First-principles data

[DFT-r2SCAN] CaNiGe [P4/nmm], (100) facet, slab thickness = 10.3 Å: average nearest-neighbor distance = 2.518 Å, slab thickness between the outermost nuclei = 8.614 Å, separation of the closest pair of atoms = 2.306 Å
[DFT-r2SCAN] Y₃RhPd₂Sn₃ [P6̄2m], (101̄0) facet, slab thickness = 13.0 Å: average nearest-neighbor distance = 2.813 Å, slab thickness between the outermost nuclei = 11.40 Å, separation of the closest pair of atoms = 2.729 Å
[DFT-r2SCAN] Mo₃Pd₂N [P4₁32], (001) facet, slab thickness = 5.1 Å: average nearest-neighbor distance = 2.204 Å, slab thickness between the outermost nuclei = 4.195 Å, separation of the closest pair of atoms = 1.917 Å
[DFT-HSE06] FeBi2F8 [C2/m], (010) surface, 7.3 Å film: average nearest-neighbor distance = 2.116 Å, slab thickness between the outermost nuclei = 6.320 Å, separation of the closest pair of atoms = 1.973 Å
[DFT-r2SCAN] Ag₂AlBO₄ [I4̄], (100) facet, slab thickness = 9.6 Å: average nearest-neighbor distance = 1.694 Å, slab thickness between the outermost nuclei = 9.318 Å, separation of the closest pair of atoms = 1.432 Å
[DFT-PBEsol] Mn₃Rh₂Pt [P3̄m1], (101̄0) facet, slab thickness = 11.1 Å: average nearest-neighbor distance = 2.536 Å, slab thickness between the outermost nuclei = 9.905 Å, separation of the closest pair of atoms = 2.390 Å
[r2SCAN+D3(BJ)] AsSeCl [P3m1], sheet, 3 layers: average nearest-neighbor distance = 2.621 Å, vertical height h between the lowest and highest atoms = 15.36 Å, average spacing between adjacent layers = 6.135 Å
[DFT-HSE06] Sr2ScO3Cl [P4/nmm], (100) surface, 4.1 Å film: average nearest-neighbor distance = 2.269 Å, slab thickness between the outermost nuclei = 3.441 Å, separation of the closest pair of atoms = 1.960 Å
[DFT-r2SCAN] SrLa₄Te₅ [I4/mmm], (100) facet, slab thickness = 9.1 Å: average nearest-neighbor distance = 3.189 Å, slab thickness between the outermost nuclei = 7.194 Å, separation of the closest pair of atoms = 3.100 Å
[DFT-r2SCAN] Sr₂GeO₄ [P2₁/m], (010) facet, slab thickness = 14.6 Å: average nearest-neighbor distance = 1.962 Å, slab thickness between the outermost nuclei = 14.05 Å, separation of the closest pair of atoms = 1.748 Å
[DFT-HSE06] LaAuO [P4/nmm], (101) facet, slab thickness = 7.0 Å: average nearest-neighbor distance = 2.514 Å, slab thickness between the outermost nuclei = 5.470 Å, separation of the closest pair of atoms = 2.325 Å
[DFT-PBEsol] Ni [Fm3̄m], (111) facet, slab thickness = 6.0 Å: average nearest-neighbor distance = 2.425 Å, slab thickness between the outermost nuclei = 3.941 Å, separation of the closest pair of atoms = 2.425 Å
[DFT-PBEsol] HgSn3SbP [P21/m], (010) surface, 4.0 Å film: average nearest-neighbor distance = 2.785 Å, slab thickness between the outermost nuclei = 2.643 Å, separation of the closest pair of atoms = 2.636 Å
[DFT-r2SCAN] Mg3YZn3 [P63/m], (0001) surface, 11.4 Å film: average nearest-neighbor distance = 2.751 Å, slab thickness between the outermost nuclei = 9.562 Å, separation of the closest pair of atoms = 2.692 Å
[DFT-PBEsol] CsRbO [R3m], (112̄0) facet, slab thickness = 10.3 Å: average nearest-neighbor distance = 2.613 Å, slab thickness between the outermost nuclei = 8.678 Å, separation of the closest pair of atoms = 2.508 Å
[DFT-r2SCAN] MgIn₂ [Cm], (010) facet, slab thickness = 8.4 Å: average nearest-neighbor distance = 3.040 Å, slab thickness between the outermost nuclei = 6.596 Å, separation of the closest pair of atoms = 2.961 Å
[DFT-r2SCAN] YbGa [Pm3̄m], (110) facet, slab thickness = 7.5 Å: average nearest-neighbor distance = 3.047 Å, slab thickness between the outermost nuclei = 5.093 Å, separation of the closest pair of atoms = 3.017 Å
[DFT-HSE06] Cs₂LiSb [Cmcm], (010) facet, slab thickness = 8.7 Å: average nearest-neighbor distance = 3.089 Å, slab thickness between the outermost nuclei = 8.234 Å, separation of the closest pair of atoms = 2.590 Å
[DFT-r2SCAN] Y₂Cr₂C₃ [C2/m], (010) facet, slab thickness = 8.4 Å: average nearest-neighbor distance = 2.048 Å, slab thickness between the outermost nuclei = 6.746 Å, separation of the closest pair of atoms = 1.859 Å
[DFT-PBEsol] IrNi4, (100) film, about 8 Å thick ({310} on the underlying cubic axes), with Cu for the outermost Ni: average nearest-neighbor distance = 2.446 Å, vertical height h between the lowest and highest atoms = 7.670 Å, nearest-neighbour distance from a substitution site to the rest of the slab = 2.427 Å
[DFT-r2SCAN] AuBiO₂ [P2₁/m], (010) facet, slab thickness = 10.9 Å: average nearest-neighbor distance = 2.043 Å, slab thickness between the outermost nuclei = 8.988 Å, separation of the closest pair of atoms = 1.991 Å
[DFT-r2SCAN] BaIrGaO6 [P312], (11-20) surface, 5.2 Å film: average nearest-neighbor distance = 1.874 Å, slab thickness between the outermost nuclei = 6.325 Å, separation of the closest pair of atoms = 1.680 Å
[DFT-r2SCAN] Mo₂Cr [P3̄m1], (0001) facet, slab thickness = 13.2 Å: average nearest-neighbor distance = 2.529 Å, slab thickness between the outermost nuclei = 11.93 Å, separation of the closest pair of atoms = 2.443 Å
[DFT-r2SCAN] Mg5ZnGa4 [P4/mmm], (110) surface, 4.7 Å film: average nearest-neighbor distance = 2.822 Å, slab thickness between the outermost nuclei = 2.610 Å, separation of the closest pair of atoms = 2.776 Å